Computed values

Compound & Case & Method & Remark & Work function Φ [eV] \\
\hline
Bi1 Ge1 S4 Sb1 & nanosheet & DFT (PBEsol) & doubtful & 5.94 \\